DFT results

SCAN0 predicts that a Zn-for-Al substitution in monoclinic NaAlF4 (space group P21/m, monoclinic) (1 out of 4) has a calculated maximum bandgap in the neighbourhood of the Fermi energy of 7.598 eV, a total spin moment ms of the cell of 1 Bohr magnetons and a largest on-site spin moment of 0.292 Bohr magnetons.
TASK predicts that tetragonal Cs2Rb2OAt2 (space group I4/mmm, tetragonal) (remark: doubtful) has a reciprocal of the direction-averaged inverse hole effective mass of 1.935 m0.
r2SCAN meta-GGA predicts that V substituting for Al in elpasolite Rb2NaAlF6 (space group Fm-3m) (1 in 4) has a total spin moment ms of the cell of 1.999 Bohr magnetons and a largest on-site spin moment of 1.874 Bohr magnetons.
HSE03 predicts that a slab cut parallel to the (10-10) plane of CoPt (thickness ≈ 9 Å, Al substituted for the outermost Pt) has a magnetic moment of 1.09 μ_B/atom.
r²SCAN+SOC predicts that a neutral Al vacancy (next to 2 N) in Ga6Al2N5As3 (space group P1) (32-atom cell, from the pure elements) (remark: doubtful: it includes the strain energy of another functional's geometry) has an E_form of 2.62 eV.
r2SCAN meta-GGA gives tetragonal HfTiCrIr (space group I4/mmm, tetragonal) (remark: doubtful) a density of 12.38 g/cm^3, an average distance from each atom to its closest neighbor of 2.724 Å, a unit-cell parameter a of 4.442 Å, a c of 12.80 Å, an avg. distance from Hf to its 14 NNs of 2.920 Å and an avg. distance from Ti to its 14 NNs of 2.917 Å.
r2SCAN meta-GGA gives a Ta-for-Mo substitution in orthorhombic CaMoO3 (space group Pnma, orthorhombic) (1 out of 8) a DOS within ~0.4 eV of EF of 0.463 states/eV per atom.
r2SCAN meta-GGA gives the (11-20) face of trigonal CaMg2AsSb (space group P3m1, trigonal) (d_slab = 9.0 Å) an ionization potential of 4.54 eV.
r²SCAN+rVV10 predicts that orthorhombic Ba3Ti2PbO9 (space group Amm2, orthorhombic) has a calculated maximum bandgap in the neighbourhood of the Fermi energy of 1.154 eV and a calculated energy gap between occupied and unoccupied states of 1.154 eV.
DFT (PBEsol) gives a neutral Al-on-In antisite (site 4 of 4) in monoclinic In4AlPSb4 (space group Cm, monoclinic) (30-atom cell, μi = μi(pure element)) an E_form of -0.12 eV.
r²SCAN+rVV10 predicts that a Pd-for-Te substitution (6-fold site) in rhombohedral Te4O9 (space group R-3, rhombohedral) (1 out of 8) has a ΔE_sub of 5.22 eV.
optB88-vdW gives a Ga-for-Mg substitution in rhombohedral BaMgCu2 (space group R-3m, rhombohedral) (1 out of 8) a DOS within ~0.4 eV of EF of 0.532 states/eV per atom.
r2SCAN meta-GGA predicts that a W-for-Mo substitution (site 1 of 2) in rhombohedral Mg3MoO6 (space group R-3, rhombohedral) (1 out of 4) has a unit-cell parameter a of 8.607 Å, a c of 10.14 Å, an average bond length at the dopant site (6 nearest neighbors) of 1.912 Å and a relative change in volume per atom of 0.191 %.
r2SCAN meta-GGA gives a Mo-for-Nb substitution (site 1 of 3) in trigonal Nb3WSi2C6 (space group P3m1, trigonal) (1 out of 9) a ΔE_sub of 0.93 eV.
vdW-DF-cx predicts that trigonal CoAuIn (space group P3m1, trigonal) has a magnetic moment of 0.29 μ_B/atom.
SevenNet-0 (machine-learned potential) gives tetragonal Ca4La2As3O2 (space group I4/mmm, tetragonal) a lowest zone-centre optic mode frequency (negative when imaginary) of 36.91 cm⁻¹.
DFT (PBEsol) predicts that orthorhombic Zr4Zn2ON (space group Amm2, orthorhombic) has a bulk modulus K of 153 GPa.
DFT (PBEsol) gives tetragonal BaMn2C2 (space group I4/mmm, tetragonal) a volume of 14.2 Å³/atom.
r2SCAN meta-GGA predicts that rhombohedral Au3AgSn3 (space group R-3, rhombohedral) has a unit-cell parameter a of 8.108 Å, a c of 17.41 Å, a density of 10.60 g/cm^3, an average distance from each atom to its closest neighbor of 2.759 Å and a minimum atomic pair distance r_min of 2.738 Å.
sX-LDA gives Tl2PbHfS4 (space group C2/c) a calculated maximum bandgap in the neighbourhood of the Fermi energy of 1.058 eV and a calculated energy gap between occupied and unoccupied states of 1.058 eV.
r2SCAN meta-GGA predicts that monoclinic Sn2Ge7Si7 (space group Pm, monoclinic) has a calculated energy gap between occupied and unoccupied states of 0.115 eV.
DFT (PBEsol) predicts that Au substituting for Rh (site 4 of 4) in RuRh7Pt4 (space group P-3m1) (14.3% Au) has a DOS within ~0.4 eV of EF of 1.351 states/eV per atom.
optPBE-vdW predicts that VPd6Cu5 (space group Cmmm) has a calculated band gap Eg of 0.00 eV.
HISS+SOC gives the neutral Ti vacancy (site 1 of 2) in orthorhombic Ti3WSi8 (space group C222, orthorhombic) (24-atom simulation cell) a DOS within ~0.4 eV of EF of 0.219 states/eV per atom.